Computed values

formula; system; functional; remark; lower-bound estimate of the decadic logarithm of the uptake-rate ratio of TiN(100) to Si3N4 at 150 °C; upper limit of lg(R_TiN(100)/R_Si3N4) at T = 150 °C
bare TiN(100) compared with a-Si3N4 terminated by 4.3 NH2 and 4.3 NH groups per nm²; "initial uptake of (1-ethyl-1,4-cyclohexadiene)(ethylbenzene)ruthenium after the inhibitor aniline (100 Pa; a layer with a one-molecule gap in each cell wherever it stays), precursor at 10 Pa"; transition-state theory on r2SCAN+rVV10 (no better than guessing on published processes); "this method missed its lab check on sticking probabilities; first steps on ideal surfaces, not a film's selectivity; one patch of a glass that a learned potential made; the limits are for a further step that takes 1 s or no time; the slab has a lower form; this approach missed its lab check on selectivity; uptake on Si3N4 is rough; uptake on TiN(100) is rough"; -7.8; -5.5